GeIr<sub>2</sub>Te (space group P3m1, #156) by r2SCAN -> net magnetic moment μ 0.00 μ_B/atom
B2 TiPt (space group Pm-3m) by r2SCAN+rVV10 -> net magnetic moment μ 0.00 μ_B/atom
Ag<sub>2</sub>O<sub>9</sub>Si<sub>4</sub> (space group P1, #1) by r2SCAN -> net magnetic moment μ 0.00 μ_B/atom
Bi<sub>5</sub>O<sub>16</sub>P<sub>2</sub>Sb (space group P2, #3) by r2SCAN+rVV10 -> net magnetic moment μ 0.00 μ_B/atom